Simulation summary

TASK predicts that In3GaAl2Sb6 in P3m1 has a theoretical direct band gap of 0.405 eV. revTPSS gives hexagonal CaNi3Al2 in #191 a density of states within about 0.2 eV of the Fermi energy of 0.333 states/eV per atom.